Compound & System & Functional & Remark & Result \\
\hline
the aqueous cleavage of the Si-O bond of Si(OH)3-OSiH3 (a cluster model of SiO2) by HF with acetic acid & 3 further explicit waters, etchant at 1 mol/L, its parts already together, associative path & PBE0-D3(BJ)/SMD//B3LYP-D4 & this method missed its lab check; a structure keeps a stray imaginary mode & free energy of intermediate 2 (an adduct) with respect to the isolated reactants at 25 °C 20.4 kJ/mol \\
the aqueous cleavage of the Si-Ge bond of Si(GeH3)2(OH)-GeH3 (a cluster model of SiGe) by HF2⁻ & 3 further explicit waters, etchant at 1 mol/L, associative path & ωB97M-V/C-PCM//B3LYP-D4 & this method missed its lab check; a structure keeps a stray imaginary mode & second-intermediate free energy referenced to the free reactants (bond broken, entering group bonded to the centre, 25 °C) 40.4 kJ/mol \\
acid-hydrolytic rupture of the Si–N linkage of SiF₃-NHSiH₃ (a molecular model of silicon nitride) by H₃O⁺ in aqueous media & with 3 extra explicit water molecules and 1 M etchant, via an associative route & ωB97M-V/C-PCM//B3LYP-D4 & this method missed its lab check; a structure keeps a stray imaginary mode; probably too high, as the hydronium must stay beside the bond & free energy of intermediate 2 (an adduct) with respect to the isolated reactants at 25 °C 14.1 kJ/mol \\
HF-mediated Si–O bond scission in the SiO₂ model cluster Si(OSiH₃)₂Cl-OSiH₃ in water & with 3 extra explicit water molecules and 1 M etchant, via an associative route & ωB97M-V/C-PCM//B3LYP-D4 & this method missed its lab check; a structure keeps a stray imaginary mode & free energy of intermediate 2 (an adduct) with respect to the isolated reactants at 25 °C 44.9 kJ/mol \\